Simulation summary

- Ba2 S3 Sr1 [#164]: WC effective mass of electrons 0.40 m_0
- Ca1 H1 Mg1 P1 [#166]: DFT (PBEsol) effective mass of electrons 0.49 m_0
- As2 Be2 Ge1 P2 Sn1 [#5]: DFT (PBEsol) effective mass of electrons 0.31 m_0
- CsRbSF6 [P3m1]: DFT (PBEsol) effective mass of electrons 1.30 m_0
- Be2 Pb1 Te4 Zn1 [#156]: r²SCAN+D3(BJ) effective mass of electrons 0.58 m_0
- Al1 As1 In3 Sb3 [#8]: TASK effective mass of electrons 0.06 m_0
- Al2 In1 P2 Sb1 [#44]: DFT (PBEsol) (remark: doubtful: the gap is so narrow that the bands may be inverted) effective mass of electrons 0.33 m_0
- Rb2K2Na4SeS3 [I4mm]: LMBJ effective mass of electrons 0.42 m_0